Crystal; Case; Method; Remark; Result
In-Zn-O in the amorphous phase (In:Zn at. ratio 1:3); "In atom (bonded to 5 O; to 6 O without the defect; 2.57 Å from the defect) at an O vacancy (charge +2; the missing O was bonded to 4 In; nearest metals In at 2.2 Å, In at 2.5 Å, In at 2.6 Å, In at 2.6 Å and Zn at 2.9 Å)"; HSE06 on r²SCAN geometries; "such values missed their lab check, which had only other elements; a learned potential made the glass"; ¹¹⁵In NMR quadrupolar coupling parameter C_Q 385 MHz
amorphous In-Ga-Zn-O (In:Ga:Zn = 3:1:2); "In atom (bonded to 4 O and 1 H; to 5 O without the defect; 2.05 Å from the defect) at an O vacancy holding one H (charge +1; as H on metal; the missing O was bonded to 3 In; nearest metals In at 2.1 Å, In at 2.2 Å, In at 2.6 Å, Zn at 3.3 Å and Zn at 3.5 Å)"; LAK on r²SCAN geometries; "such values missed their lab check, which had only other elements; a learned potential made the glass"; ¹¹⁵In NMR quadrupolar coupling parameter C_Q 277 MHz
In-Ga-O in the amorphous phase (In:Ga at. ratio 2:1); In atom (bonded to 5 O at 2.08 to 2.21 Å), defect-free, melt-quenched sample 1; LAK on r²SCAN geometries; "such values missed their lab check, which had only other elements; a learned potential made the glass"; ¹¹⁵In NMR quadrupolar coupling parameter C_Q 228 MHz
amorphous In-Ga-Zn-O (In:Ga:Zn = 10:1:1); In atom (bonded to 5 O at 2.08 to 2.29 Å), defect-free, melt-quenched sample 2; r²SCAN with semicore states; "such values missed their lab check, which had only other elements; a learned potential made the glass"; ¹¹⁵In NMR quadrupolar coupling parameter C_Q 154 MHz
amorphous In-Ga-Zn-O (In:Ga:Zn = 3:1:1); In atom (bonded to 6 O at 2.10 to 2.28 Å), defect-free, melt-quenched sample 3; r²SCAN with semicore states; "such values missed their lab check, which had only other elements; a learned potential made the glass"; ¹¹⁵In NMR quadrupolar coupling parameter C_Q -222 MHz
In₂O₃ (amorphous); "In atom (neighbours O at 2.07, 2.19, 2.25, 2.26 and 2.59 Å; H at 1.84 Å; nearest metal In at 3.23 Å; 1.84 Å from the defect) at an O vacancy holding two H (charge 0; as two H on metals; the missing O was bonded to 4 In; nearest metals In at 2.0 Å, In at 2.1 Å, In at 2.9 Å, In at 3.2 Å and In at 3.6 Å)"; LAK on r²SCAN geometries; "such values missed their lab check, which had only other elements; a learned potential made the glass; the structure isn't a minimum in HSE06"; "¹¹⁵In NMR quadrupolar coupling parameter C_Q 330 MHz; asymmetry η_Q of the quadrupole coupling tensor 0.34"
amorphous phase of InGaZnO₄ (270 K/ps quench); "In atom (bonded to 5 O; 2.80 Å from the defect) at interstitial H (charge -1; as H on metal; nearest metals In at 1.8 Å, In at 2.8 Å, Zn at 3.1 Å, Ga at 3.1 Å and Zn at 3.3 Å)"; HSE06 on r²SCAN geometries; "such values missed their lab check, which had only other elements; a learned potential made the glass; usually not the lowest form at this charge"; ¹¹⁵In NMR quadrupolar coupling parameter C_Q -332 MHz
amorphous In-Ga-Zn-O (In:Ga:Zn = 4:1:1); In atom (bonded to 5 O at 2.10 to 2.23 Å), defect-free, melt-quenched sample 3; r²SCAN with semicore states; "such values missed their lab check, which had only other elements; a learned potential made the glass"; ¹¹⁵In NMR quadrupolar coupling parameter C_Q 320 MHz
amorphous In-Ga-Zn-O (In:Ga:Zn = 4:2:3); "In atom (bonded to 5 O; to 6 O without the defect; 2.77 Å from the defect) at an O vacancy holding two H (charge +2; as one H on metal and a hydroxyl; the missing O was bonded to 3 In and 1 Zn; nearest metals In at 2.0 Å, Zn at 2.1 Å, In at 2.3 Å, In at 2.7 Å and Ga at 3.1 Å)"; LAK on r²SCAN geometries; "such values missed their lab check, which had only other elements; a learned potential made the glass"; ¹¹⁵In NMR quadrupolar coupling parameter C_Q 214 MHz
In-Ga-O in the amorphous phase (In:Ga at. ratio 1:1); "In atom (bonded to 6 O; 3.41 Å from the defect) at interstitial H (charge +1; as a hydroxyl; nearest metals Ga at 2.5 Å, Ga at 2.7 Å, In at 2.7 Å, In at 2.7 Å and Ga at 2.8 Å)"; LAK on r²SCAN geometries; "such values missed their lab check, which had only other elements; a learned potential made the glass"; ¹¹⁵In NMR quadrupolar coupling parameter C_Q 72 MHz
amorphous In-Ga-Zn-O (In:Ga:Zn = 5:1:3); "In atom (bonded to 6 O; 2.61 Å from the defect) at interstitial H (charge +1; as a hydroxyl; nearest metals In at 2.6 Å, Zn at 2.6 Å, In at 2.6 Å, In at 2.6 Å and In at 2.7 Å)"; LAK on r²SCAN geometries; "such values missed their lab check, which had only other elements; a learned potential made the glass"; ¹¹⁵In NMR quadrupolar coupling parameter C_Q -197 MHz
In-Ga-O in the amorphous phase (In:Ga at. ratio 3:1); "In atom (bonded to 6 O; 3.46 Å from the defect) at interstitial H (charge -1; as a hydroxyl; nearest metals In at 2.6 Å, In at 2.6 Å, In at 3.2 Å, Ga at 3.2 Å and In at 3.3 Å)"; r2SCAN; "such values missed their lab check, which had only other elements; a learned potential made the glass; it may ionize in a larger cell; metals trap two of the electrons, and in HSE06 such forms are almost never as stable as charge +1"; "¹¹⁵In NMR quadrupolar coupling parameter C_Q -195 MHz; asymmetry η_Q of the quadrupole coupling tensor 0.65"
In-Zn-O in the amorphous phase (In:Zn at. ratio 5:1); "In atom (bonded to 6 O; 2.56 Å from the defect) at an O vacancy holding two H (charge +2; as one H on metal and a hydroxyl; the missing O was bonded to 3 In; nearest metals In at 2.1 Å, In at 2.1 Å, In at 2.3 Å, In at 3.4 Å and In at 3.6 Å)"; r2SCAN; "such values missed their lab check, which had only other elements; a learned potential made the glass; includes a lasting rearrangement of the glass"; "¹¹⁵In NMR quadrupolar coupling parameter C_Q -111 MHz; asymmetry η_Q of the quadrupole coupling tensor 0.54"
amorphous In-Ga-Zn oxide (In:Ga:Zn = 1:4:1); "In atom (bonded to 5 O; to 6 O without the defect; 3.72 Å from the defect) at interstitial H (charge -1; as H on metal; nearest metals Ga at 1.6 Å, Ga at 2.9 Å, Ga at 3.1 Å, In at 3.2 Å and In at 3.2 Å)"; LAK on r²SCAN geometries; "such values missed their lab check, which had only other elements; a learned potential made the glass; usually not the lowest form at this charge; includes a lasting rearrangement of the glass"; ¹¹⁵In NMR quadrupolar coupling parameter C_Q 316 MHz
amorphous In-Ga-Zn-O (In:Ga:Zn = 2:1:1); "In atom (bonded to 6 O; 3.25 Å from the defect) at interstitial H (charge -1; as H on metal; nearest metals In at 1.8 Å, Zn at 2.0 Å, In at 2.8 Å, In at 2.9 Å and Ga at 2.9 Å)"; HSE06 on r²SCAN geometries; "such values missed their lab check, which had only other elements; a learned potential made the glass; usually not the lowest form at this charge"; ¹¹⁵In NMR quadrupolar coupling parameter C_Q 109 MHz
amorphous In-Ga-Zn-O (In:Ga:Zn = 2:3:1); In atom (bonded to 5 O at 2.04 to 2.33 Å), defect-free, melt-quenched sample 2; r2SCAN; "such values missed their lab check, which had only other elements; a learned potential made the glass"; "¹¹⁵In NMR quadrupolar coupling parameter C_Q -216 MHz; asymmetry η_Q of the quadrupole coupling tensor 0.24"
amorphous In-Ga-Zn-O (In:Ga:Zn = 2:2:1); In atom (bonded to 6 O at 2.08 to 2.36 Å), defect-free, melt-quenched sample 3; HSE06 on r²SCAN geometries; "such values missed their lab check, which had only other elements; a learned potential made the glass"; ¹¹⁵In NMR quadrupolar coupling parameter C_Q 171 MHz
amorphous In-Ga-Zn-O (In:Ga:Zn = 1:2:1); "In atom (bonded to 5 O; 3.78 Å from the defect) at an O vacancy holding one H (charge -1; as H on metal; the missing O was bonded to 1 In and 2 Ga; nearest metals In at 1.6 Å, Ga at 1.7 Å, Ga at 2.0 Å, Zn at 3.4 Å and In at 3.8 Å)"; HSE06 on r²SCAN geometries; "such values missed their lab check, which had only other elements; a learned potential made the glass; metals trap two of the electrons, and in HSE06 such forms are almost never as stable as charge +1"; ¹¹⁵In NMR quadrupolar coupling parameter C_Q -262 MHz
amorphous In-Ga oxide (In:Ga = 1:2); "In atom (bonded to 6 O; 3.77 Å from the defect) at an O vacancy holding one H (charge +1; as H on metal; the missing O was bonded to 1 In and 3 Ga; nearest metals Ga at 2.1 Å, Ga at 2.1 Å, In at 2.2 Å, Ga at 2.4 Å and Ga at 3.2 Å)"; r2SCAN; "such values missed their lab check, which had only other elements; a learned potential made the glass; the sign means little, as η is near 1"; "¹¹⁵In NMR quadrupolar coupling parameter C_Q -240 MHz; asymmetry η_Q of the quadrupole coupling tensor 0.96"
amorphous In-Ga-Zn-O (In:Ga:Zn = 5:1:6); "In atom (bonded to 5 O; to 6 O without the defect; 2.22 Å from the defect) at an O vacancy (charge 0; the missing O was bonded to 3 In; nearest metals In at 1.3 Å, In at 2.2 Å, In at 3.0 Å, Zn at 3.3 Å and In at 3.3 Å)"; r2SCAN; "such values missed their lab check, which had only other elements; a learned potential made the glass; includes a lasting rearrangement of the glass"; "¹¹⁵In NMR quadrupolar coupling parameter C_Q -210 MHz; asymmetry η_Q of the quadrupole coupling tensor 0.84"
amorphous In-Ga-Zn-O (In:Ga:Zn = 1:1:2); "In atom (bonded to 5 O and 1 H; to 6 O without the defect; 1.88 Å from the defect) at an O vacancy holding one H (charge -1; as H on metal; the missing O was bonded to 3 In and 1 Zn; nearest metals Zn at 1.9 Å, In at 2.2 Å, In at 2.6 Å, In at 3.1 Å and Zn at 3.7 Å)"; LAK on r²SCAN geometries; "such values missed their lab check, which had only other elements; a learned potential made the glass; metals trap two of the electrons, and in HSE06 such forms are almost never as stable as charge +1; includes a lasting rearrangement of the glass"; ¹¹⁵In NMR quadrupolar coupling parameter C_Q 200 MHz